{"compound": "solid Ti(C9H18N2O)2 (C9H18N2O has SMILES CC1(C)C[N-]CCOCC[N-]C1)", "system": "molecular crystal, space group P21/c, 4 formula units per primitive cell, hypothetical packing copied from the Zr analogue", "method": "rev-vdW-DF2", "mean Ti–N bond distance [Å]": 1.965, "mean Ti–O bond distance [Å]": 2.521, "shortest intermolecular d(H···H) [Å]": 2.05, "shortest C···H contact between neighbouring molecules [Å]": 2.78, "shortest O···H contact between neighbouring molecules [Å]": 2.59}
{"compound": "solid Ti(C14H18Si2)(NEt2)2 (C14H18Si2 has SMILES C[Si]1(C)c2ccc[c-]2[Si](C)(C)c2ccc[c-]21)", "system": "molecular crystal, space group P21/c, 4 formula units per primitive cell, hypothetical packing copied from the Zr analogue", "method": "rev-vdW-DF2", "mean Ti–N bond distance [Å]": 2.001, "mean Ti–C bond distance [Å]": 2.518, "shortest intermolecular d(H···H) [Å]": 2.09, "shortest C···H contact between neighbouring molecules [Å]": 2.70, "shortest Si···H contact between neighbouring molecules [Å]": 3.19}
{"compound": "solid Ti2(C10H15N)2(NMe2)4 (C10H15N has SMILES [N-2]C12CC3CC(CC(C3)C1)C2)", "system": "molecular crystal, space group P21/c, 2 formula units per primitive cell", "method": "rev-vdW-DF2", "mean Ti–N bond distance [Å]": 1.928, "mean bridged Ti-Ti distance [Å]": 2.807, "shortest intermolecular d(H···H) [Å]": 2.19, "shortest C···H contact between neighbouring molecules [Å]": 2.89, "shortest intermolecular d(C···C) [Å]": 3.62}